Calculated properties

When TiGe (Pnma, orthorhombic) is calculated with MGGAC, the DOS near EF (about ±0.4 eV) is 0.406 states/eV per atom.
We ran DFT (r2SCAN) on Ag₂SnAsS₄ (P1, triclinic) and found that its DOS near EF (about ±0.4 eV) is 0.367 states/eV per atom.
We ran r²SCAN+SOC on Ba₄Pt₂CuAu (R3m, rhombohedral) (superlattice, 1/1 stacking) and found that its DOS near EF (about ±0.4 eV) is 0.687 states/eV per atom.
We ran HISS on LaCuHgAu (C2/m, monoclinic) (superlattice, 2/2 stacking) and found that its DOS near EF (about ±0.4 eV) is 0.483 states/eV per atom.
When HfInN₂ (P4/nmm, tetragonal) (superlattice, 2/2 stacking) is calculated with DFT-PBEsol, the DOS near EF (about ±0.4 eV) is 0.206 states/eV per atom.
When CdTiGa₂ (P4/mmm, tetragonal) is calculated with mBEEF, the DOS near EF (about ±0.4 eV) is 0.355 states/eV per atom.
When Au8CuAgIn2 (Pmmm) (1 + 1 superlattice) is calculated with HSE12s, the DOS near EF (about ±0.4 eV) is 0.256 states/eV per atom.
We ran DFT-PBEsol on zirconium digermanide (Fddd, orthorhombic) and found that its DOS near EF (about ±0.4 eV) is 0.349 states/eV per atom.
We ran OFR2 on Ca4CdSnPb (R3m) (1 + 1 superlattice) and found that its DOS near EF (about ±0.4 eV) is 0.237 states/eV per atom.
We ran r²SCAN+rVV10 on dichromium boride (I4/mcm, tetragonal) and found that its DOS near EF (about ±0.4 eV) is 0.743 states/eV per atom.
We ran rev-vdW-DF2 on NbSeS (P3m1) (1 + 1 superlattice) and found that its DOS near EF (about ±0.4 eV) is 0.539 states/eV per atom.
When RhAl₂ (Fm-3m, cubic) is calculated with DFT (r2SCAN), the DOS near EF (about ±0.4 eV) is 0.432 states/eV per atom.